{"formula": "In2Po5", "sg": "C2/m, #12", "case": "nanosheet, 2 ML", "xc": "HSE12", "theoretical smallest direct gap [eV]": 1.566}
{"formula": "YNiSiN", "sg": "P4/nmm, #129", "case": "(100)-oriented surface, film thickness 7.2 Å", "xc": "PBEsol+DMFT", "largest lasting moment of a d shell in the paramagnet [μB]": 0.060, "largest instantaneous moment of a d shell [μB]": 0.977, "mass enhancement of the quasiparticles": 1.108}
{"formula": "YPt2Ge2", "sg": "P4/nmm, #129", "xc": "SevenNet-l3i5 (machine-learned potential)", "remark": "doubtful: it relaxed to a cell whose proportions differ from the given one's by over 8%", "bulk modulus [GPa]": 127}
{"formula": "PdNi3N", "sg": "C2/m, #12", "case": "neutral nickel-site vacancy (V_{Ni}) (site 2 of 3), supercell of 30 atoms", "xc": "DFT-r2SCAN", "density of states within about 0.4 eV of the Fermi level [states/eV per atom]": 1.118}
{"formula": "Ti5Si3O", "sg": "P63/mcm", "case": "neutral Si vacancy, 36-atom cell", "xc": "DFT-r2SCAN", "density of states within about 0.4 eV of the Fermi level [states/eV per atom]": 0.575}
{"formula": "β-Mg2SiO4", "case": "manganese on the silicon site (Mn_{Si}), 1/8 substitution", "xc": "DFT-r2SCAN", "net spin moment of the cell [μB]": 3, "largest spin moment on one atom [μB]": 2.435}
{"formula": "VSe2", "sg": "Cmce, #64", "xc": "r2SCAN+D3(BJ)", "volume [Å³/atom]": 20.4}
{"formula": "LaFeSi2", "sg": "Cmcm, #63", "case": "(001)-oriented surface, film thickness 4.0 Å", "xc": "DFT-HSE06", "remark": "doubtful: it includes the strain energy of another functional's geometry", "surface energy [J/m2]": 1.03}
{"formula": "Mg2Al3GaO8", "sg": "R-3m", "xc": "DFT-HSE06", "formation energy [eV/atom]": -2.92}
{"formula": "AgCu", "sg": "P4/nmm, #129", "case": "(001)-oriented surface, film thickness 14.0 Å", "xc": "HISS", "theoretical band gap [eV]": 0.00}
{"formula": "NbCuSe2", "sg": "P63mc, #186", "xc": "DFT-HSE06", "density of states within about 0.4 eV of the Fermi level [states/eV per atom]": 0.033}
{"formula": "Bi4Sb2Se9", "sg": "C2/m, #12", "xc": "PET-MAD-S 1.6+D3(BJ) (machine-learned potential)", "formation energy [eV/atom]": -0.39}
{"formula": "Ga2Al2NP3", "sg": "Pm, #6", "case": "silicon on the aluminum site (Si_{Al}) (site 1 of 4), 1/8 substitution", "xc": "DFT-r2SCAN", "substitution energy [eV]": 1.19}
{"formula": "Cr2AuSe4", "sg": "Fd-3m", "case": "P substituting for Se, 12.5% P", "xc": "PBEsol+DMFT", "largest lasting moment of a d shell in the paramagnet [μB]": 3.088, "largest instantaneous moment of a d shell [μB]": 3.339}
{"formula": "Zr5Zn", "sg": "P4/mmm", "xc": "DFT-r2SCAN", "lattice constant a [Å]": 3.237, "lattice constant c [Å]": 12.49}
{"formula": "bcc Au", "case": "beryllium at a substitutional site (Be_{Au}), 1/32 substitution", "xc": "DFT-PBEsol", "substitution energy [eV]": 0.10}
{"formula": "CoPdZn6", "sg": "P4/mmm, #123", "case": "neutral palladium-site vacancy (V_{Pd}), supercell of 32 atoms", "xc": "DFT-PBEsol", "density of states within about 0.4 eV of the Fermi level [states/eV per atom]": 0.506}
{"formula": "LuSeO3F", "sg": "P21/m", "case": "H substituting for O (3-fold site), 1 in 12", "xc": "DFT-HSE06", "theoretical widest gap near the Fermi level [eV]": 2.117, "theoretical gap between filled and empty levels [eV]": 2.117, "net spin moment of the cell [μB]": 1}
{"formula": "Eu2RuH6", "sg": "Fm-3m, #225", "xc": "DFT-r2SCAN", "largest spin moment on one atom [μB]": 6.548}
{"formula": "Co3PdNi2", "sg": "P3m1, #156", "case": "(11-20)-oriented surface, film thickness 6.3 Å", "xc": "DFT-PBEsol", "work function [eV]": 4.61}
{"formula": "Ag2GeS2Te", "sg": "Imm2, #44", "case": "(100)-oriented surface, film thickness 8.3 Å", "xc": "DFT-HSE06", "mean distance to the nearest neighbour [Å]": 2.355, "distance between the film's outermost nuclei [Å]": 6.724, "shortest distance between two atoms [Å]": 2.124}
{"formula": "NiAgAl3", "sg": "R3m, #160", "xc": "DFT (LDA)", "density of states within about 0.2 eV of the Fermi level [states/eV per atom]": 0.453}
{"formula": "ZrTa2", "sg": "Fd-3m, #227", "case": "neutral zirconium-site vacancy (V_{Zr}), 24-site supercell, μ_Ta at the Ta-rich limit", "xc": "PET-OMat-S (machine-learned potential)", "formation energy [eV]": 4.26}
{"formula": "Sr2Au2Al", "sg": "Fdd2, #43", "case": "(100)-oriented surface, film thickness 8.1 Å", "xc": "r2SCAN+D4+SOC", "density of states within about 0.2 eV of the Fermi level [states/eV per atom]": 0.473}
{"formula": "Bi2Sn3As6", "sg": "Cm, #8", "case": "aluminum on the tin site (Al_{Sn}) (site 3 of 3), 1/9 substitution", "xc": "DFT-HSE06", "remark": "doubtful: it includes the strain energy of another functional's geometry", "substitution energy [eV]": -0.09}
{"formula": "NaLiCa2Tl2Sn2", "sg": "P-4m2, #115", "xc": "optB88-vdW", "remark": "doubtful: it includes the strain energy of another functional's geometry", "energy of mixing from NaCaTlSn and LiCaTlSn in the F-43m structure [meV/atom]": 1.472}
{"formula": "Ta6NbVC4", "sg": "P3m1, #156", "case": "neutral antisite vanadium on the niobium sublattice, 48-atom supercell, elemental reference states", "xc": "DFT-HSE06", "remark": "doubtful: it includes the strain energy of another functional's geometry", "formation energy [eV]": 0.44}
{"formula": "ordered TiIn0.8Ga0.2", "sg": "P4/mmm, #123", "case": "(110)-oriented surface, film thickness 8.3 Å", "xc": "DFT-HSE06", "remark": "doubtful: it includes the strain energy of another functional's geometry", "surface energy [J/m2]": 1.50}
{"formula": "ordered Zr0.6Ti0.4O", "sg": "C2/m, #12", "xc": "MACE-MPA-0 (machine-learned potential)", "transverse speed of sound in a polycrystal [km/s]": 3.139, "elastic Debye temperature [K]": 447.9}
{"formula": "YGaI", "sg": "P-3m1, #164", "case": "nanosheet, 1-layer slab", "xc": "r2SCAN+D3(BJ)", "density of states within about 0.2 eV of the Fermi level [states/eV per atom]": 0.199}
{"formula": "tetragonal YMn2B2 (yttrium manganese boride)", "sg": "I4/mmm", "case": "neutral Y on the Mn site, 25-atom supercell, referenced to the pure elements", "xc": "MACE-MPA-0 (machine-learned potential)", "formation energy [eV]": 2.94}
{"formula": "BaLaAgS3", "sg": "P21/m, #11", "case": "(010)-oriented surface, film thickness 6.4 Å", "xc": "HISS+SOC", "electron affinity [eV]": 2.46}